Calculated properties

Formula & Case & Theory & Remark & Result \\
\hline
tetragonal P42/nmc HfO$_2$ with Ca substituting 3.12% of the cation sites and charge-compensating vacancies on 1.56% of the O sites & film constrained in plane to the (111) net of the polar phase, biaxially strained by +2%, own lowest-energy orientation, alloy modeled by one Hf$_{31}$CaO$_{63}$ SQS & PBEsol & the same calculation in r2SCAN+rVV10 missed its lab check; the tetragonal cell is distorted, and is tetragonal only on average & ΔE vs. polar Pca21 film 28.2 meV per formula unit \\
amorphous In-Ga-Zn oxide (In:Ga:Zn = 3:1:2) & H atom (neighbours Zn at 1.67 Å (which has 3 O), In at 1.87 Å (5 O); nearest O at 2.31 and 2.60 Å) at an O vacancy holding one H (charge -1; as H on metal; the missing O was bonded to 2 In and 2 Zn; nearest metals In at 1.3 Å, In at 1.7 Å, In at 2.8 Å, Zn at 3.8 Å and Ga at 3.8 Å) & r2SCAN & such values missed their lab check, which had only other elements; a learned potential made the glass; metals trap two of the electrons, and in HSE06 such forms are almost never as stable as charge +1 & ²H quadrupole coupling constant C_Q 0.076 MHz; EFG asymmetry parameter η 0.15 \\
the gas-phase dissociative electron attachment e⁻ + AlHCl2 → AlCl2⁻ + H & - & CCSD(T)//ωB97X-D3(BJ) & not checked against measurements & E$_{th}$ (thermochemical, 0 K) 1.24 eV \\
monoclinic HfO2(010) between Pt(111) electrodes & Hf atom (bonded to 5 O at 2.06 to 2.25 Å and 2 Pt at 2.72 to 3.27 Å; 2.5 Å into the monoclinic HfO2(010) from the electrode's outer plane) in a stack & LAK ΔSCF on r²SCAN geometries & atoms' shifts narrowly missed their lab check; one small model of the interface; the shift's zero is unsure by a few tenths of an eV; the frozen core made Hf's shifts 21% too large in test molecules & hafnium 4f binding energy minus its average over the monoclinic HfO$_2$(010) region 3 to 5.5 Å away from the metal -0.22 eV \\